Simulation summary

A substitutional iridium impurity at the germanium site (Ir_Ge) in tetragonal germania was studied in DD-RSH-CAM, where its shortest Ir–O bond length, q = 0 equals 1.94 Å, its Ir displacement from the ideal lattice site, charge state 0 equals 0.01 Å, its shortest Ir–O bond length, q = -1 equals 2.00 Å and its Ir displacement from the ideal lattice site, charge state -1 equals 0.00 Å.